First-principles data

trigonal Mg2SrN2 (P-3m1), (0001) in-plane biaxial strain of +1%; r²SCAN; strain normal to the (0001) plane -0.524 %
rhombohedral In2PSb (R3m), at a pressure of 1.5 GPa; r²SCAN; change in volume -2.651 %
rhombohedral BiMgO3 (R-3), (10-10) in-plane biaxial strain of +1%; r²SCAN (remark: without LO-TO splitting); highest zone-center phonon 570 cm⁻¹
rhombohedral SnTeH2 (R-3m); optB88-vdW; density of states within about 0.2 eV of the Fermi level 0.383 states/eV per atom
rhombohedral WZn2CaO6 (R3); vdW-DF2; formation energy -2.40 eV per atom
rhombohedral VS2 (R3m), uniaxially strained by -3.6% along [1-100]; r2SCAN+rVV10; magnetic moment 0.32 μB per atom
monoclinic Al2InSbAs2 (Cm); r²SCAN; lowest optical phonon at the zone centre (negative if imaginary) 64.37 cm⁻¹; mean lattice thermal conductivity at 300 K 20.29 W/(m K); mean lattice thermal conductivity at 300 K with a single isotope of each element 20.42 W/(m K)
orthorhombic Ti (Ibam); r²SCAN; density of states within about 0.2 eV of the Fermi level 1.027 states/eV per atom
rhombohedral MnO (R3m), in the CoO lattice; DFT-LDA; magnetic moment 0.00 μB per atom
tetragonal AuZnBa4 (P4/mmm); GGA-PBEsol; volume 40.7 Å³ per atom
ZnCdSn3O8 (Cm); r²SCAN; highest zone-centre vibration of the computed cell 671.4 cm⁻¹
orthorhombic V4NbGe (Cmmm); BLYP (remark: doubtful: it includes the strain energy of another functional's geometry); formation energy -0.03 eV per atom